compound  theory  shortest distance across [Å]  interface dipole [eV]
Fm-3m Ir(110) on P-3m1 SrMg2Sb2(10-11), fit 2  r²SCAN+rVV10  2.56  1.74
Fm-3m Pt(110) on Pcca BiGaO3(001), fit 2  r²SCAN+rVV10  1.99  -0.374
Ta2AlC(0001) (P6_3/mmc) on an AgAlSe2(103) (I-42d) substrate  r²SCAN+rVV10  2.59  -0.524
P63/mmc Zr(0001) on I-42d CuAlSe2(101)  r²SCAN+rVV10  2.65  0.277
Mo3B2(110) (P4/mbm) on a CdSe(110) (F-43m) substrate, lattice match 2  r²SCAN+rVV10  2.56  -0.156
BiTi8O7(010) (Cmmm) on a BaAgP(11-20) (P6_3/mmc) substrate, lattice match 2  r²SCAN+rVV10  2.48  0.309
Fm-3m Ag(110) on I-43d Sc4C3(110)  r²SCAN+rVV10  2.22  1.80
P6/mmm HfB2(11-20) on Pca21 HfO2(100)  r²SCAN+rVV10  2.00  -0.498
I41/amd Sn(101) on R-3m NaN3(01-12)  r²SCAN+rVV10  2.97  0.455
Ti2AlC(0001) (P6_3/mmc) on a SiC(111)B (F-43m) substrate  r²SCAN+rVV10  2.29  -0.482
Fm-3m Pd(111) on P63mc CdSe(10-10)  r²SCAN+rVV10  2.39  0.161
P4/mmm SrNb4O6(001) on R-3m CuCrO2(1-102)  r²SCAN+rVV10  2.08  -0.826
Tb(10-10) (P6_3/mmc) on a Ba2SnO4(001) (I4/mmm) substrate  r²SCAN+rVV10  2.16  2.82
Ag(110) (Fm-3m) on a ZrS3(001) (P2_1/m) substrate  r²SCAN+rVV10  2.58  -0.714
ZrTe2(0001) (P-3m1) on an AlGa3N4(010) (Cm) [wurtzite (11-20)] substrate  r²SCAN+rVV10  3.04  -0.205
HfB2(10-11) (P6/mmm) on a CuCl(110) (F-43m) substrate  r²SCAN+rVV10  2.03  -0.110